DFT results

When Sc3ZnS (space group Cmcm) is calculated with GGA-PBEsol, the Debye temperature Θ_D from the average sound velocity is 416.1 K.
We ran HSE on a (010)-oriented orthorhombic BaYNO surface (space group Pca2₁) (film thickness 8.4 Å) and found that its calculated bandgap is 1.8 eV.
We ran HSE on a (112̄0) slab of trigonal Ba₂SnTe₃ (barium tin telluride) (space group P3̄m1) (film thickness 4.8 Å) and found that its CBM depth below vacuum is 2.1 eV.
When Hf_Nb in tetragonal Zr-Nb-Au compound Zr₄NbAu₃ (space group P4/mmm) (site fraction 1/4) is calculated with r²SCAN, the cell parameter a is 3.220 Å, the lattice constant c is 15.51 Å, the doped-site bond distance d_avg, averaged over the 8 nearest neighbours is 3.038 Å and the change in average atomic volume is 0.675 %.
We ran r2SCAN+rVV10 on a (101̄0) slab of hexagonal Mg₃ZnAl₃Ge₂ (magnesium zinc aluminum germanide) (space group P6̄2m) (film thickness 11.7 Å) and found that its surface energy γ is 0.9 J/m^2.
When Ni_Rh in rhombohedral YRhAl₄Ge₂ (yttrium rhodium aluminum germanide) (space group R3̄m) (site fraction 1/4) is calculated with r2SCAN+rVV10, the DOS within ~0.4 eV of E_F is 0.237 states/eV per atom.
When Cu_Ni in orthorhombic Sr₂NiSi₃ (strontium nickel silicide) (space group Pmm2) (site fraction 1/4) is calculated with r2SCAN+rVV10, the substitutional energy is 0.2 eV.
We ran HSE on a (110)-oriented tetragonal Zr-Ta-Fe compound Zr₂TaFe surface (space group P4mm) (film thickness 10.9 Å) and found that its DOS within ~0.2 eV of E_F is 0.528 states/eV per atom, its spin polarization around the Fermi energy is 0.11 % and its maximum local spin moment is 2.684 Bohr magnetons.
When a (100) slab of tetragonal AgCd₂GaO₄ (silver cadmium gallium oxide) (space group I4̄2m) (film thickness 10.2 Å) is calculated with r²SCAN, the surface energy γ is 1.2 J/m^2.
When hexagonal Ta₂MoN₃ (tantalum molybdenum nitride) (space group P6̄m2) is calculated with HSE, the DOS within ~0.2 eV of E_F is 0.317 states/eV per atom.
When monoclinic AuAsTe (space group C2/m) is calculated with PET-OMAD-S (machine-learned potential), the lowest zone-centre optic mode frequency (negative when imaginary) is 41.66 1/cm.
When Se_Te (site 7 of 8) in monoclinic NbWMo₂Te₈ (niobium tungsten molybdenum telluride) (space group Pm) (site fraction 1/32) is calculated with r2SCAN+D3(BJ)-ATM, the DOS within ~0.4 eV of E_F is 0.331 states/eV per atom.